At the DFT (PBEsol) level, a stack of monoclinic HfO2(010) between TiN(001) electrodes with 7.5 more O per nm² (interface 1) (remark: one small model of the interface; the same calculation in HSE06 failed its lab check on electron barriers) shows a hole barrier from the Fermi level to the oxide's VBM of 2.30 eV.
At the HSE06 hybrid DFT level, a stack of amorphous SiO2 between Mo(110) electrodes with 1.8 more O per nm² (interface 2) (remark: one small model of the interface; this method failed its lab check on electron barriers) shows a hole barrier from the Fermi level to the oxide's VBM of 4.58 eV.
At the HSE06 hybrid DFT level, a W(110)/a-Al₂O₃/W(110) stack with 6.2 additional O atoms per nm² (interface no. 2) (remark: one small model of the interface; this method failed its lab check on electron barriers) shows a hole barrier from the Fermi level to the oxide's VBM of 3.89 eV.